DFT results

A neutral Ti vacancy (next to 5 Al, 7 Cu and 4 Ti) in TiCuAl (Amm2, no. 38) (periodic cell with 36 atoms) was studied in LDA, where its electronic density of states near the Fermi level (within about 0.4 eV) equals 0.923 states/eV per atom, its near-E_F spin polarization equals -1.44 %, its total spin moment per cell equals 6.357 μB and its largest local spin magnetic moment μ_spin equals 0.842 μB.